Simulation summary

Task: estimate the r²SCAN ΔSCF on r²SCAN+rVV10 geometries result for a Cl atom (in CH3AlCl; bonded to Al; accepting an H bond from O) of reacted AlMe2Cl (split into CH3AlCl (on O) and CH3 (on Si)) on dried amorphous SiO2, with strained, exposed Si and 1.4 free OH per nm² (coverage 0.69 per nm²) (remark: not checked against measurements; one small patch, and a learned potential made the glass; the surface is metastable, as it has a lower form; other products may be lower).
Answer: core-level Cl 2p3/2 binding-energy shift (relative to Cl bonded to Al in gaseous AlMe2Cl) 0.25 eV, initial-state part of the Cl 2p3/2 shift (relative to Cl bonded to Al in gaseous AlMe2Cl) 1.02 eV and final-state (screening) part of the Cl 2p3/2 shift (relative to Cl bonded to Al in gaseous AlMe2Cl) -0.77 eV